First-principles data

| compound | space group | case | method | calculated gap between filled and empty levels [eV] |
|---|---|---|---|---|
| trigonal GeBi2Sb2Se7 | No. 156 | substitutional Sn on the Bi site (Sn_Bi) (site 1 of 2), 1/6 substitution | rVV10 | 0.000 |